Ba3Sr12La (space group P4/mmm); r²SCAN; normalized volume derivative of the magnetic moment, (V/M)(dM/dV): 1.06; bulk modulus B: 10.9 GPa
Zn₃MnCr₈Se₁₆ (space group R3m, #160); r²SCAN; normalized volume derivative of the magnetic moment, (V/M)(dM/dV): 0.40; bulk modulus B: 77.5 GPa
EuPdIn (space group P6̄2m, #189); r²SCAN; normalized volume derivative of the magnetic moment, (V/M)(dM/dV): 0.04; bulk modulus B: 67.7 GPa
Ti5O9 (space group P-1); r2SCAN+U; normalized volume derivative of the magnetic moment, (V/M)(dM/dV): 0.22; bulk modulus B: 186 GPa
BaSr2GaO (space group P4/mmm); r2SCAN+rVV10; normalized volume derivative of the magnetic moment, (V/M)(dM/dV): 1.60; bulk modulus B: 40.6 GPa
Fe₃ZnAl₄ (space group P4/mmm, #123); r²SCAN; normalized volume derivative of the magnetic moment, (V/M)(dM/dV): 1.08; bulk modulus B: 127 GPa
Ti₃VZn₄ (space group Pmmm, #47); r²SCAN; normalized volume derivative of the magnetic moment, (V/M)(dM/dV): 1.40; bulk modulus B: 114 GPa
La3Co4Al4 (space group I-43m); r²SCAN; normalized volume derivative of the magnetic moment, (V/M)(dM/dV): 4.84; bulk modulus B: 65.1 GPa
Ti₅MnRh₄ (space group P4/mmm, #123); r²SCAN; normalized volume derivative of the magnetic moment, (V/M)(dM/dV): 5.73; bulk modulus B: 194 GPa
ScFe₂C₂ (space group Fddd, #70); r²SCAN; normalized volume derivative of the magnetic moment, (V/M)(dM/dV): 11.6; bulk modulus B: 244 GPa
Ba₄SrAg (space group P2₁/m, #11); r²SCAN; normalized volume derivative of the magnetic moment, (V/M)(dM/dV): -0.04; bulk modulus B: 10.3 GPa
CrMoO4F (space group P4/nmm); r2SCAN+U; normalized volume derivative of the magnetic moment, (V/M)(dM/dV): 0.15; bulk modulus B: 108 GPa
La₆Sn₂Ge (space group Amm2, #38); r²SCAN; normalized volume derivative of the magnetic moment, (V/M)(dM/dV): 2.37; bulk modulus B: 48.9 GPa
CuPd₂F₁₁ (space group Ibam, #72); r2SCAN+rVV10; normalized volume derivative of the magnetic moment, (V/M)(dM/dV): -0.95; bulk modulus B: 10.8 GPa
MnPt₆Al₅ (space group C2/m, #12); r²SCAN; normalized volume derivative of the magnetic moment, (V/M)(dM/dV): 0.34; bulk modulus B: 194 GPa
Ti₆CoNi₅ (space group C2/m, #12); r²SCAN; normalized volume derivative of the magnetic moment, (V/M)(dM/dV): 1.77; bulk modulus B: 163 GPa
BaSr₆Bi₃Fe₃O₁₆ (space group I4mm, #107); r2SCAN+U; normalized volume derivative of the magnetic moment, (V/M)(dM/dV): 0.16
Sc₅Zr (space group P6̄2m, #189); r²SCAN; normalized volume derivative of the magnetic moment, (V/M)(dM/dV): 1.98; bulk modulus B: 61.3 GPa
Pd2PtAu (space group P4/mmm); r²SCAN; normalized volume derivative of the magnetic moment, (V/M)(dM/dV): 1.40; bulk modulus B: 193 GPa
FeCo₄Pt₃ (space group Immm, #71); r²SCAN; normalized volume derivative of the magnetic moment, (V/M)(dM/dV): 0.35; bulk modulus B: 222 GPa
Gd2Pd2Pb (space group P4/mbm); r²SCAN; normalized volume derivative of the magnetic moment, (V/M)(dM/dV): 0.02; bulk modulus B: 87.3 GPa
Nb4CoRu5 (space group C2/m); r²SCAN; normalized volume derivative of the magnetic moment, (V/M)(dM/dV): 1.31; bulk modulus B: 242 GPa
Mo2(PO4)3 (space group P-1); r2SCAN+U; normalized volume derivative of the magnetic moment, (V/M)(dM/dV): 0.01; bulk modulus B: 57.6 GPa
Ba2NbO4 (space group P21/c); r²SCAN; normalized volume derivative of the magnetic moment, (V/M)(dM/dV): 0.97; bulk modulus B: 50.4 GPa
ZrCoGa₂ (space group I4mm, #107); r²SCAN; normalized volume derivative of the magnetic moment, (V/M)(dM/dV): 26.7; bulk modulus B: 143 GPa
Y₈Sc (space group I4/mmm, #139); r²SCAN; normalized volume derivative of the magnetic moment, (V/M)(dM/dV): 1.25; bulk modulus B: 38.9 GPa
LaCoAsN (space group P4/nmm, #129); r²SCAN; normalized volume derivative of the magnetic moment, (V/M)(dM/dV): 2.79; bulk modulus B: 142 GPa
In₂Rh₂O₇ (space group Fd3̄m, #227); r²SCAN; normalized volume derivative of the magnetic moment, (V/M)(dM/dV): 0.06; bulk modulus B: 215 GPa
SrV₇O₁₂ (space group C2/m, #12); r2SCAN+U; normalized volume derivative of the magnetic moment, (V/M)(dM/dV): 0.24; bulk modulus B: 208 GPa
Ba₄InO (space group Cmcm, #63); r2SCAN+rVV10; normalized volume derivative of the magnetic moment, (V/M)(dM/dV): -0.22; bulk modulus B: 19.8 GPa
CuIrAsO₆ (space group P3̄1c, #163); r²SCAN; normalized volume derivative of the magnetic moment, (V/M)(dM/dV): 0.00; bulk modulus B: 139 GPa
Ti₄SnTe₈ (space group F4̄3m, #216); r2SCAN+rVV10; normalized volume derivative of the magnetic moment, (V/M)(dM/dV): 0.41; bulk modulus B: 44.1 GPa